DFT results

r²SCAN run on ZrSn2O6 in P-31m finished: volume = 12 Å³ per atom
r2SCAN+rVV10 run on Fe(OH)F in R3m, temperature: 300 (remark: without scattering by spins) finished: lattice thermal conductivity in its best direction at 300 K by the Boltzmann equation in r2SCAN = 4.62 W/(m K), mean lattice thermal conductivity with one isotope of each element at 300 K by the Boltzmann equation in r2SCAN = 4.41 W/(m K), lattice thermal conductivity along a at 300 K by the Boltzmann equation in r2SCAN = 4.62 W/(m K), lattice thermal conductivity along b at 300 K by the Boltzmann equation in r2SCAN = 4.62 W/(m K), lattice thermal conductivity along c at 300 K by the Boltzmann equation in r2SCAN = 3.97 W/(m K)
r²SCAN run on cubic CoPtSi in F-43m finished: density = 11.31 g/cm³, energy above competing phases = 52 meV/atom, cohesive energy = 5.52 eV/atom, states at Fermi level = 0.39 per eV per atom
r²SCAN run on RuTe2 in Pa-3, (210) surface finished: surface energy = 1.2 J/m²